r²SCAN+rVV10 predicts that α-cristobalite SiO2(101) (4.9 single silanols per nm²) with adsorbed CF4 (molecularly adsorbed at 0.61 per nm²) has a surface distortion energy of 0.00 eV, an adsorbate contribution to the deformation energy of 0.00 eV, an interaction energy of the deformed adsorbate and surface of -0.25 eV, a nonlocal vdW term of the adsorption energy of -0.16 eV, a change in vibrational zero-point energy (ZPE) due to adsorption of 0.01 eV and a top harmonic vibrational wavenumber of the adsorbate of 1234 cm^-1. r²SCAN+rVV10 gives GaMe3 adsorbed on AlN(0001), with NH2 on three in four of the top Al atoms and NH3 on the rest (molecularly adsorbed at 1.00 per nm²) (remark: the slab has an unscreened polarization field) a surface distortion energy of 0.25 eV, an adsorbate contribution to the deformation energy of 0.39 eV, an interaction energy of the deformed adsorbate and surface of -1.47 eV and a nonlocal vdW term of the adsorption energy of -0.37 eV.